When a (11-20)-oriented surface of BGaInP₃ (space group No. 156) (thickness t = 3.7 Å) is calculated with PBE+D3, the ionization potential (IP) is 5.50 eV.